Nb2NiAu [P4/mmm] by DFT (r2SCAN) -> reflectance at 450 nm 53 %, reflectance at 550 nm 56 %, reflectance at 633 nm 63 %, reflectance at 650 nm 65 %
NbNiCu [Immm] by DFT (r2SCAN) -> reflectance at 450 nm 65 %, reflectance at 550 nm 59 %, reflectance at 633 nm 53 %, reflectance at 650 nm 53 %
HfTiCSe [P-6m2] by DFT (r2SCAN) -> reflectance at 450 nm 30 %, reflectance at 550 nm 41 %, reflectance at 633 nm 48 %, reflectance at 650 nm 49 %
Co2Ir3 [R-3m] by DFT (r2SCAN) -> reflectance at 450 nm 68 %, reflectance at 550 nm 74 %, reflectance at 633 nm 77 %, reflectance at 650 nm 77 %
Li2Pd2Cd2InSn [P-4m2] by DFT (r2SCAN) -> reflectance at 450 nm 57 %, reflectance at 550 nm 46 %, reflectance at 633 nm 51 %, reflectance at 650 nm 55 %
ScZrNS [R3m] by DFT (r2SCAN) -> reflectance at 450 nm 39 %, reflectance at 550 nm 47 %, reflectance at 633 nm 49 %, reflectance at 650 nm 49 %
CdIn4Sb4S [R3m] by r2SCAN+rVV10 -> reflectance at 450 nm 36 %, reflectance at 550 nm 40 %, reflectance at 633 nm 42 %, reflectance at 650 nm 41 %
CaNiIn4 [Pmma] by DFT (r2SCAN) -> reflectance at 450 nm 65 %, reflectance at 550 nm 64 %, reflectance at 633 nm 69 %, reflectance at 650 nm 70 %
TaGaAl2 [I4/mmm] by DFT (r2SCAN) -> reflectance at 450 nm 54 %, reflectance at 550 nm 56 %, reflectance at 633 nm 54 %, reflectance at 650 nm 54 %
LaPdPtAl [P-6m2] by DFT (r2SCAN) -> reflectance at 450 nm 41 %, reflectance at 550 nm 42 %, reflectance at 633 nm 52 %, reflectance at 650 nm 54 %
Y2FeAlC [P4/mmm] by DFT (r2SCAN) -> reflectance at 450 nm 50 %, reflectance at 550 nm 56 %, reflectance at 633 nm 51 %, reflectance at 650 nm 50 %
Cu5Au [Cm] by DFT (r2SCAN) -> reflectance at 450 nm 60 %, reflectance at 550 nm 65 %, reflectance at 633 nm 69 %, reflectance at 650 nm 69 %
YZnGa [P63/mmc] by DFT (r2SCAN) -> reflectance at 450 nm 39 %, reflectance at 550 nm 43 %, reflectance at 633 nm 55 %, reflectance at 650 nm 57 %
Ba2Au3Al [Pmm2] by DFT (r2SCAN) -> reflectance at 450 nm 44 %, reflectance at 550 nm 47 %, reflectance at 633 nm 50 %, reflectance at 650 nm 52 %
TaSb3S8 [R-3m] by r2SCAN+rVV10 -> reflectance at 450 nm 28 %, reflectance at 550 nm 23 %, reflectance at 633 nm 26 %, reflectance at 650 nm 26 %
Cu2Ag2Au3 [Cmmm] by DFT (r2SCAN) -> reflectance at 450 nm 55 %, reflectance at 550 nm 66 %, reflectance at 633 nm 75 %, reflectance at 650 nm 78 %